Simulation summary

Crystal	Symmetry	Case	Functional	Remark	Result
cubic ordered Zr$_{0.5}$Ti$_{0.5}$W$_{2}$	F$\bar{4}$3m	-	r2SCAN	-	theoretical density 13.55 g/cc; decomposition energy (negative if stable) 65 meV atom⁻¹; cohesive energy 7.08 eV per atom; electronic DOS g(E$_{F}$) 0.38 per eV per atom
orthorhombic Dy$_{5}$Ru$_{2}$Te$_{2}$(1 0 0) surface	Cmce	-	r2SCAN	-	adsorption energy E$_{ads}$ of H at the r2SCAN level -0.734 eV; adsorption energy of CO calculated with the r²SCAN functional -1.69 eV; ΔE(H*) − ΔE(CO*) computed with r2SCAN 0.96 eV
orthorhombic FeCoP	Pnma	-	r2SCAN	-	theoretical density 7.50 g/cc; decomposition energy (negative if stable) -30 meV atom⁻¹; cohesive energy 4.69 eV per atom; electronic DOS g(E$_{F}$) 0.25 per eV per atom
BrH2Nd	R-3m, rhombohedral	-	the study of doping limits (r2SCAN+rVV10, against HSE06's band edges)	-	n-type doping limit (E$_{CBM}$ − E$_{F}$) -0.07 eV
Zr3GeO8	I-42m	-	r2SCANh	-	ΔE$_{f}$ -3.30 eV per atom
cubic Ca$_{6}$TiO$_{8}$	Fm$\bar{3}$m	-	r2SCAN+U, scaled to measurement	-	r2SCAN+U-derived photon energy of Mn(II) emission 1.92 eV
rhombohedral Cr$_{16}$Ta$_{15}$VO$_{88}$	R3m	-	r2SCAN+rVV10	-	magnetic moment 0.00 Bohr magnetons per atom
hexagonal La$_{5}$Ge$_{3}$	P6$_{3}$/mcm	-	r2SCAN	-	ΔE$_{f}$ -0.82 eV per atom
monoclinic Lu$_{12}$Y$_{11}$AgO$_{24}$(O$_{2}$)$_{12}$	Cm	-	r2SCAN	-	ΔE$_{f}$ -3.06 eV per atom
Y2Ni2In	Cmmm	(041) surface, no spin	r2SCAN	-	surface formation energy 1.25 J/m2
monoclinic Ag$_{8}$NiSn$_{3}$Te$_{4}$S$_{8}$	Cm	-	r2SCAN+rVV10	-	V/N 25.6 Å^3/atom
rhombohedral Sc$_{4}$C$_{2}$S	R$\bar{3}$m	-	r2SCAN+rVV10	-	theoretical density 3.43 g/cc; decomposition energy (negative if stable) 7 meV atom⁻¹; cohesive energy 6.21 eV per atom; electronic DOS g(E$_{F}$) 0.23 per eV per atom
Cu9Al4	P-43m	-	r2SCAN	-	V/N 12.3 Å^3/atom
orthorhombic FeNi$_{5}$Al$_{2}$(0 4 1) surface	Pbam	-	r2SCAN	on (041), O next to Al, H to Al and Ni	r2SCAN E$_{act}$ for H$_{2}$O_ads dissociation 0.52 eV; dissociative adsorption barrier of gas-phase H$_{2}$O (r2SCAN) 0.00 eV; H$_{2}$O dissociation TS energy (r2SCAN) 0.003 eV
tetragonal ThSiSe	I4/mmm	-	r2SCAN+rVV10	-	calculated band gap E$_{g}$ 0.00 eV
orthorhombic diantimony triselenide	-	-	DD-r2SCANH with spin-orbit coupling	-	DD-r²SCANH direct–fundamental gap difference E$_{g}$,dir − E$_{g}$ 0.03 eV